First-principles data

According to r2SCAN meta-GGA, YNi2B2 (Fddd) (+2% uniaxial strain along [001]) has a D(E) averaged from about 0.2 eV below to about 0.2 eV above EF of 0.555 states/eV per atom, a strain energy of 1.763 meV/atom and a uniaxial stress (tension positive) of 1.945 GPa. According to r²SCAN+rVV10, Ni3P2 (P-4m2) (+3% uniaxial strain along [100], other dimensions held) has a D(E) averaged from about 0.2 eV below to about 0.2 eV above EF of 0.741 states/eV per atom, a strain energy of 7.176 meV/atom and a uniaxial stress (tension positive) of 6.137 GPa. At the r²SCAN-L level, AgCu3Zn4 (P4/mmm) shows a D(E) averaged from about 0.2 eV below to about 0.2 eV above EF of 0.243 states/eV per atom. According to r²SCAN+rVV10, CdRuNi2C (P4/mmm) (+3% uniaxial strain along [100]) has a D(E) averaged from about 0.2 eV below to about 0.2 eV above EF of 0.390 states/eV per atom, a strain energy of 7.869 meV/atom and a uniaxial stress (tension positive) of 6.851 GPa. According to r2SCAN meta-GGA, Cs2MoCl4IBr (I4mm) has a D(E) averaged from about 0.2 eV below to about 0.2 eV above EF of 0.729 states/eV per atom, a spin polarization P close to the Fermi level of 100 % and a maximum local spin moment of 1.790 μ_B. At the DFT-LDA level, MoC (F-43m) shows a D(E) averaged from about 0.2 eV below to about 0.2 eV above EF of 0.628 states/eV per atom and an average band velocity magnitude at EF of 3.644 10⁵ m/s. According to DFT-LDA, half-Heusler ErNiBi (F-43m) has a D(E) averaged from about 0.2 eV below to about 0.2 eV above EF of 3.675 states/eV per atom, an average band velocity magnitude at EF of 0.515 10⁵ m/s, a spin polarization P close to the Fermi level of -92.59 % and a maximum local spin moment of 2.547 μ_B. According to r2SCAN meta-GGA, Ca3TaO6 (C2/m) (+3% biaxial strain in the (100) plane) has a D(E) averaged from about 0.2 eV below to about 0.2 eV above EF of 0.904 states/eV per atom, a strain energy of 14.91 meV/atom and a mean in-plane normal stress in the tension-positive convention of 5.925 GPa. At the r²SCAN+rVV10 level, CoNiFe6 (Cmmm) (+4.5% shear strain between [010] and [100]) shows a D(E) averaged from about 0.2 eV below to about 0.2 eV above EF of 0.586 states/eV per atom, a spin polarization P close to the Fermi level of -55.81 % and a maximum local spin moment of 2.859 μ_B. According to DFT (PBEsol), WC-type ZrTe (+3% uniaxial strain along [1-100], other dimensions held) (remark: doubtful: the average over energy may be far from the value at the Fermi level itself, and can even change the other way) has a D(E) averaged from about 0.2 eV below to about 0.2 eV above EF of 0.170 states/eV per atom. At the DFT-LDA level, ZnCu4In (F-43m) shows a D(E) averaged from about 0.2 eV below to about 0.2 eV above EF of 0.413 states/eV per atom. According to DFT (PBEsol), TaNiGa (Cmcm) (-1% biaxial strain in the (010) plane) has a D(E) averaged from about 0.2 eV below to about 0.2 eV above EF of 0.444 states/eV per atom, a strain energy of 1.774 meV/atom and a mean in-plane normal stress in the tension-positive convention of -1.932 GPa. At the MGGAC level, V3Mo3Sb2 (R32) shows a D(E) averaged from about 0.2 eV below to about 0.2 eV above EF of 0.624 states/eV per atom. At the r²SCAN+SOC level, CrFe3 (Pm-3m) (remark: doubtful) shows a D(E) averaged from about 0.2 eV below to about 0.2 eV above EF of 0.642 states/eV per atom, a maximum local spin moment of 2.778 μ_B and a highest atom-resolved orbital moment mL in absolute value of 0.042 μ_B. At the r²SCAN+rVV10 level, Hf2TaS2Se4 (P3m1) (+1.6% uniaxial strain along [0001]) shows a D(E) averaged from about 0.2 eV below to about 0.2 eV above EF of 0.286 states/eV per atom, a strain energy of 0.548 meV/atom and a uniaxial stress (tension positive) of 0.553 GPa. According to rev-vdW-DF2, PdWS2Se2 (P-3m1) has a D(E) averaged from about 0.2 eV below to about 0.2 eV above EF of 0.293 states/eV per atom.